{"compound": "W_i (intralayer) in free-standing monolayer 2H-WSe2", "method": "r²SCAN+rVV10", "most stable charge with Fermi level in mid gap [e]": 0.00}
{"compound": "Mo on S's site in free-standing monolayer MoS2 (2H) under 4% biaxial tension", "method": "HSE06 hybrid DFT", "most stable charge with Fermi level in mid gap [e]": 0.00, "highest stable charge [e]": 0.00, "lowest stable charge [e]": -1}
{"compound": "an adatom of I on free-standing monolayer 2H-WS2", "method": "r²SCAN+rVV10", "most stable charge with Fermi level in mid gap [e]": 0.00}
{"compound": "interstitial Se inside the layer in free-standing monolayer 2H-MoSe2", "method": "rev-vdW-DF2", "most stable charge with Fermi level in mid gap [e]": 0.00}